* Ti6MoWCo4 in I4/mmm: PBEsol D(E) averaged from about 0.4 eV below to about 0.4 eV above E_F 0.937 states/eV per atom
* GaInN₂ in R3̄m: PBEsol on HSE06 bands with spin–orbit coupling basal-plane μ_p at 300 K 57.31 cm2/V·s, c-axis hole mobility at 300 K 106.0 cm2/V·s, average hole drift mobility in the plane of strain at 300 K 81.66 cm2/V·s, hole mobility μ_⊥ at 300 K (perpendicular to the strain plane) 57.31 cm2/V·s